1. an O vacancy with added N near the interface of amorphous Al2O3 on amorphous InGaZnO4, 2.0 Å into the amorphous Al2O3 from interface 2: HISS (remark: one site in one model; its depth differs with its charge; the same calculation in HSE06 missed its lab check) (+3/+2) charge transition level above the VBM of amorphous InGaZnO4 1.02 eV, (+2/+1) charge transition level above the VBM of amorphous InGaZnO4 1.88 eV, (+1/0) charge transition level above the VBM of amorphous InGaZnO4 2.35 eV
2. Ru(0001) slab with an ordered (2×2) overlayer of O adatoms in threefold hcp positions (¼ monolayer), surface Ru atom (bonded to 9 Ru, and to O of the adsorbate; 1.2 Å below the adsorbate-free surface's top heavy atom) beside the adsorbed product of the step H2O → OH* + H* (H2O dissociates at a bond to H), adsorbed at a surface density of 0.99 × 10¹⁴ per cm²: PBEsol ΔSCF on r2SCAN+rVV10 geometries (remark: the product may have lower forms) Ru 3d5/2 binding energy (referenced to the Fermi level, calibrated to one measured line) 279.81 eV, ΔE_B(Ru 3d5/2) relative to the substrate line -0.19 eV
3. freestanding (010)-oriented antipolar Pbca Hf0.5Zr0.5O2 thin film with a thickness of 6 cation layers, indices based on a 10.0 × 5.2 × 5.1 Å unit cell, layered Hf/Zr ordering, bare surfaces: r2SCAN+rVV10 (remark: not checked against measurements) surface stress f_xx (x along the 5.06 Å cell edge, tensile > 0) -1.04 N/m, in-plane surface stress normal to the 5.06 Å lattice vector (positive = tensile) -2.95 N/m, magnitude of the surface shear stress along the 5.06 Å cell edge 0.00 N/m
4. reduced-density amorphous InGaZnO4 (ρ = 5.24 g cm⁻³), Zn atom (bonded to 5 O; to 4 O without the defect; 2.65 Å from the defect) at interstitial H (charge -1; as a hydroxyl; nearest metals Zn at 2.7 Å, In at 2.7 Å, Ga at 3.0 Å, Ga at 3.1 Å and In at 3.2 Å): r²SCAN (remark: not checked against measurements; a learned potential made the glass; metals trap two of the electrons, and in HSE06 such forms are almost never as stable as charge +1; includes a lasting rearrangement of the glass; without the cell's charged background, about 0.2 eV higher per unit of positive charge; with the core hole its sign may differ) Zn 1s binding energy shift without final-state effects, relative to the Zn average in the defect-free film -0.24 eV, defect-induced initial-state shift in the Zn 1s binding energy of the same atom -0.14 eV